r²SCAN gives Ni on Al's site in rhombohedral LaAlO3 in R-3c (in its lowest form at each charge) (remark: rough, as the host's stress is far from linear; not checked against measurements) a relaxation volume (charge 0) of 2.4 Å³.
r2SCAN+rVV10 gives the etch step (*C)2(*CH)CH + HF(g) + HF(g) → (*C)2(*CH)CF + HF(g) + H2(g) (HF replacing H, with a second HF as the proton's relay) on C(100)-(2×1):H diamond with one H per dimer C (lateral cell size: 1.01 nm²) (remark: not checked against measurements) a co-adsorption energy of both molecules before reaction (negative if bound) of -0.56 eV, a reaction energy (from the separated reactants to the separated products) of 0.64 eV, a reaction energy (from the separated reactants to the adsorbed products, before desorption) of 0.20 eV and a desorption energy of both gaseous products of 0.44 eV.
LAK on r2SCAN geometries gives an O atom (bonded to 1 In, 1 Ga and 2 Zn; to 1 In, 1 Ga and 1 Zn without the defect; 2.16 Å from the defect) at an O vacancy (charge +2; the missing O was bonded to 4 Zn; nearest metals Zn at 2.0 Å, Zn at 2.1 Å, Zn at 2.1 Å, Zn at 2.3 Å and Ga at 3.3 Å) in amorphous In-Ga-Zn-O (In:Ga:Zn = 5:1:6) (remark: such values missed their lab check; a learned potential made the glass) a quadrupole coupling C_Q of ¹⁷O of 3.74 MHz.
LC-ωPBE-D3(BJ)/SMD//B3LYP-D4 predicts that the cleavage by aqueous H3PO4 of the Sn–N bond in a SnF3-NHSn(OH)3 cluster modeling the oxidized surface of tin nitride (with 3 extra explicit water molecules and 1 M etchant, route where the new group first attaches to the metal) (remark: this method missed its lab check; the change with temperature is unreliable; the metal has fewer neighbors than in many solids, so may react far more easily than its film; the metal may hold too few waters; ωB97M-V's barriers on metals are below measured ones; forms with a further bridge, which can be much lower, were left out) has a log10 of the Eyring rate per bond in s⁻¹ (80 °C, 1 mol/L of etchant) of -1.8 and a log10 of the Eyring rate per bond in s⁻¹ (160 °C, 1 mol/L of etchant) of 0.8.
r²SCAN gives an NbOI2-type monolayer of TaOClBr (Cl above, Br below) (undisplaced configuration, lattice relaxed independently) (remark: not checked against measurements; it has no polar well) an energy relative to the polar form of 0.02 meV per 8-atom cell.
r²SCAN gives an In atom (bonded to 6 O; to 5 O without the defect; 2.70 Å from the defect) at interstitial H (charge -1; as a hydroxyl; nearest metals In at 2.5 Å, Zn at 2.6 Å, In at 2.7 Å, In at 2.7 Å and Zn at 2.8 Å) in amorphous In-Ga-Zn-O (In:Ga:Zn = 1:2:1) (remark: not checked against measurements; a learned potential made the glass; it may ionize in a larger cell; metals trap two of the electrons, and in HSE06 such forms are almost never as stable as charge +1; includes a lasting rearrangement of the glass; without the cell's charged background, about 0.2 eV higher per unit of positive charge; with the core hole its sign may differ) an initial-state In 1s binding-energy shift (relative to its element's mean in the defect-free film) of -0.14 eV and an initial-state In 1s binding-energy shift (relative to the same atom without the defect) of -0.10 eV.
LAK on r2SCAN geometries predicts that a Zn atom (bonded to 4 O; 3.25 Å from the defect) at an O vacancy holding one H (charge +1; as H on metal; the missing O was bonded to 4 Zn; nearest metals Zn at 1.7 Å, Zn at 2.0 Å, Zn at 2.2 Å, Zn at 2.7 Å and Zn at 3.2 Å) in amorphous oxide of Ga and Zn in the atomic ratio 1:2 (remark: such values missed their lab check; a learned potential made the glass) has a quadrupole coupling C_Q of ⁶⁷Zn of 25.6 MHz.
r²SCAN predicts that a defect pair of zirconium at the aluminum position and nitrogen at the oxygen position in α-Al2O3 in No. 167 (most stable geometry for each charge state) (remark: the supercell may bias an open shell's anisotropy; not checked against measurements) has a slope of the formation energy with tensile biaxial strain in the (001) plane (charge +1, Fermi level at the valence band top) of -280 meV/%, a slope of the formation energy with tensile strain under uniaxial stress along [100] (charge +1, Fermi level at the valence band top, minimum over orientations) of -113 meV/% and a slope of the formation energy with tensile strain under uniaxial stress along [100] (charge +1, Fermi level at the valence band top, maximum over orientations) of -89 meV/%.